| crystal | symmetry | theory | shear modulus [GPa] | E-modulus [GPa] | Poisson's ratio | ρ_calc [g/cc] | bulk modulus [GPa] | universal anisotropy | measured |
|---|---|---|---|---|---|---|---|---|---|
| CuTi2O10P2 | P21/c, no. 14 | r2SCAN | 45.6 | 121 | 0.32 | 3.60 | 111 | 0.97 | density = 3.729 g/cm³ (α, powder, calculated from X-ray cell, X-ray diffraction) |